1. tetragonal strontium ruthenium cobalt arsenide SrRuCoAs2 (I-4m2): r2SCAN cell length a 3.967 Å, c lattice constant 12.12 Å
2. wurtzite CdS (P6_3mc), Mo atom occupying a Cd lattice site (Mo(Cd)), 1 in every 18 substituted: r2SCAN cell length a 4.152 Å, c lattice constant 6.760 Å, average of the 4 shortest interatomic distances from the doping site 2.366 Å, relative change in volume per atom -0.678 %
3. cubic lanthanum ruthenium copper oxide LaRu4Cu3O12 (Im-3), N atom occupying an O lattice site (N(O)), 1 in every 24 substituted: r2SCAN cell length a 7.451 Å, average of the 3 shortest interatomic distances from the doping site 1.869 Å, relative change in volume per atom 0.012 %
4. tetragonal ZrIr2 intermetallic (I4_1/amd), Ta atom occupying a Zr lattice site (Ta(Zr)), 1 in every 8 substituted: r2SCAN cell length a 3.946 Å, c lattice constant 24.76 Å, average of the 12 shortest interatomic distances from the doping site 2.839 Å, relative change in volume per atom -0.787 %